Calculated properties

Y2Se3(0001) surface [R-3c, no. 167], 9.6-Å-thick slab / LDA / ionization energy 6.88 eV
FeGaGe(010) surface [Fddd, no. 70], 8.5-Å-thick slab / PBEsol / work function 4.40 eV